Calculated properties

When La2SiO5 (C2/c) (+1.5% (001) biaxial strain) is calculated with r²SCAN, the wavenumber of the lowest-lying optical phonon at the Brillouin zone centre (negative if imaginary) is 50.49 cm^-1, the average ε_∞ is 3.331 and the isotropically averaged refractive index n(λ → ∞) is 1.825. Measurements on unstrained La2SiO5 (P21/c) find a refractive index of 1.875 (at 589 nm, greatest principal value).